Simulation summary

[SevenNet-l3i5 (machine-learned potential)] intermetallic Pt2Cu3Al3 (space group P-6m2): second-order elastic constant C11 = 178.1 GPa, second-order elastic constant C12 = 158.7 GPa, second-order elastic constant C13 = 79.23 GPa, second-order elastic constant C33 = 246.0 GPa, second-order elastic constant C44 = -3.91 GPa
[DFT-PBE] InGaB2N4 (space group P-42m): calculated VBM–CBM gap = 1.76 eV